Q: What does GGA-PBE give for Ti3Si3N8 (R-3m, rhombohedral)?
A: The effective mass of electrons is 0.64 m_0.

Task: estimate the TPSS result for NaLiCl2 (P4/mmm, tetragonal).
Answer: effective mass of electrons 0.44 m_0

Q: What does GLLB-SC give for In2AlN3 (Cmc21, orthorhombic)?
A: The effective mass of electrons is 0.16 m_0.

Task: estimate the r²SCAN result for BaPbTi2O6 (Amm2, orthorhombic).
Answer: effective mass of electrons 0.80 m_0

Task: estimate the LDA result for vacancy-ordered double perovskite Rb2TeCl6 (Fm-3m) (-3.6% biaxial strain in the (001) plane).
Answer: effective mass of electrons 0.42 m_0

Q: What does GGA-PBE give for Ge2CO6 (C222)?
A: The effective mass of electrons is 0.54 m_0.

Task: estimate the GGA-PBEsol result for LaLuAl2O6 (P4/mmm, tetragonal) (at a pressure of 4.5 GPa).
Answer: effective mass of electrons 0.49 m_0

Q: What does r²SCAN give for HfSnSi2O8 (I-4m2, tetragonal)?
A: The effective mass of electrons is 0.43 m_0.

Q: What does rev-vdW-DF2 give for cubic perovskite calcium metastannate (Pm-3m, cubic)?
A: The effective mass of electrons is 0.21 m_0.

Q: What does GGA-PBE give for HgZnS2 (P3m1) (-1% biaxial strain in the (11-20) plane)?
A: The effective mass of electrons is 0.08 m_0.

Q: What does LDA give for GeSi2N4 (Cc, monoclinic)?
A: The effective mass of electrons is 0.61 m_0.

Q: What does r2SCAN+D3(BJ)-ATM give for SnSiO4 (F-43m)?
A: The effective mass of electrons is 0.51 m_0.